Simulation summary

[r2SCAN meta-GGA] low-density amorphous InGaZnO4 (5.53 g/cm³), O atom (bonded to 3 Ga; 3.27 Å from the defect) at an O vacancy (charge +2; the missing O was bonded to 2 In and 1 Ga; nearest metals In at 2.2 Å, Ga at 2.3 Å, In at 2.4 Å, In at 3.3 Å and Ga at 3.6 Å) (remark: not checked against measurements; a learned potential made the glass; without the cell's charged background, about 0.2 eV higher per unit of positive charge; with the core hole its sign may differ): initial-state O 1s core-level shift (CLS) from the mean O binding energy in the defect-free film = 0.62 eV, initial-state O 1s core-level binding energy shift relative to the same atom in the defect-free structure = 0.14 eV